Within DFT (r2SCAN), Cs$_{3}$GdSb$_{2}$O$_{6}$ (space group P$\bar{3}$m1) (at 300 K) is found to have a frequency below which heat is carried in 100 nm grains (50%) of 42 cm-1 and a frequency below which heat is carried in 100 nm grains (90%) of 184 cm-1.